Simulation summary

[HISS] Pt3Cu4 (R3m): calculated electronic band gap = 0.0 eV